Simulation summary

[r²SCAN] Rb3Mn4CuP4 (space group I4/mmm): net moment = 0.0 μB/atom
[HSE] CsMnHfAsS2 (space group Cmcm): net moment = 0.0 μB/atom